Calculated properties

1. Ag2IBr [P4/nmm]: PBE+D3 average volume per atom 26.5 Å3/atom